Simulation summary

RPBE//r2SCAN+rVV10 gives the reaction Al-O-H* + ZrCl4 → Al-O-ZrCl3* + HCl (next cycle's ligand exchange; following O-H* + AlMe3 → O-AlMe2* + CH4 and then O-AlMe2* + H2O → O-AlMe(OH)* + CH4 and then O-AlMe(OH)* + H2O → O-Al(OH)2* + CH4; the grafted Al is bonded to one O and one OH of the surface) on hydroxylated α-cristobalite SiO<sub>2</sub>(101) (single silanols, 4.9 OH/nm²) (calculated in a cell of 1.63 square nanometers) (remark: not checked against measurements; the starting surface has a lower form) a pre-reaction adsorption energy (negative = energetically favorable) of -0.38 eV, a final-state energy with the by-product desorbed, referenced to the isolated reactants of 0.21 eV, a ΔE<sub>rxn</sub> (separated reactants → separated products, best site found) of 0.16 eV, an energy of the adsorbed products relative to the separated reactants, prior to desorption of 0.28 eV and a desorption energy of the gas-phase product of -0.07 eV.